First-principles data

orthorhombic Sc-Zr-Pt compound ScZr3Pt2 [Pmc21]
functional: r²SCAN
Sc 3d projected DOS at the Fermi level (states/eV per Sc atom): 0.47
Zr 4d projected DOS at the Fermi level (states/eV per Zr atom): 0.53
Pt 5d projected DOS at the Fermi level (states/eV per Pt atom): 0.12

trigonal scandium indium tin bromide ScInSnBr6 [P312]
functional: r²SCAN+rVV10
conduction-band density-of-states effective mass: 11 m0
300 K effective density of conduction-band states N_C: 8.8e+20 cm⁻³
energy of the next conduction band above the lowest one: 0.00 eV
hole effective mass: 1.3 m0
hole density-of-states effective mass: 1.6 m0
hole effective density of states (Nv) at 300 K: 4.9e+19 cm⁻³

tetragonal Hf-Zr-Rh compound HfZrRh [P4/nmm]
functional: r²SCAN
principal component of the electric field gradient at the hafnium site: 8.45 ×10²¹ V/m²
Hf quadrupolar asymmetry parameter η_Q: 0.00
Hf quadrupolar coupling magnitude: 688 MHz
highest-frequency Hf NQR line: 147 MHz
principal component of the electric field gradient at the zirconium site: 2.76 ×10²¹ V/m²
Zr quadrupolar asymmetry parameter η_Q: 0.00

Zr4FeIr [I422]
functional: r²SCAN
electronic density of states at the Fermi level N(E_F): 0.77 per eV per atom

rhombohedral La-Sc-Mg-Cu compound LaSc2MgCu4 [R-3m]
functional: r²SCAN
width of the hyperbolic region: 0.00 eV
mean interband ε″ (800–2500 nm): 47

rhombohedral cerium samarium nitride CeSmN2 [R-3m]
functional: r²SCAN
wavelength at the reflectance minimum: 500 nm
reflectance at the dip: 22 %

C17H16O5 [P-1]
functional: HSE
calculated smallest direct gap: 2.63 eV
calculated SOC-corrected band gap: 2.61 eV

monoclinic Bi3AsS6 [P21/m]
functional: r²SCAN+rVV10
principal component of the electric field gradient at the arsenic site: -15.4 ×10²¹ V/m²
As quadrupolar asymmetry parameter η_Q: 0.12
As quadrupolar coupling magnitude: 115 MHz
highest-frequency As NQR line: 57.9 MHz

trigonal Hf-Co-Au compound Hf3Co8Au [P3m1]
functional: r²SCAN
⟨q_Bader⟩(Hf): 1.54 e
⟨q_Bader⟩(Co): -0.46 e
⟨q_Bader⟩(Au): -0.94 e

rhombohedral rhodium sulfide Rh3S8 [R-3]
functional: r²SCAN
abs. cross section per particle volume (small sphere in water, 400–700 nm): 11 μm²/μm³
abs. cross section per particle volume (small sphere in water, 700–1350 nm): 2.3 μm²/μm³

orthorhombic thulium rhenium carbide Tm2ReC2 [Pnma]
functional: r²SCAN
CIELAB lightness L*: 71
CIELAB red-green coordinate a*: 2
CIE 1976 b* coordinate: -1
chroma in the CIE L*a*b* colour space: 2

monoclinic Y-Pt-Au compound Y2PtAu [P21/m]
functional: r²SCAN
plasma frequency: 3.93 eV
rms electron group velocity at E_F: 4.89 ×10⁵ m/s
ρ_0λ product: 16.9 ×10⁻¹⁶ Ω m²
lowest plasma frequency ω_p: 3.20 eV
maximum Drude plasma frequency: 4.43 eV
ρ × λ (best axis): 13.8 ×10⁻¹⁶ Ω m²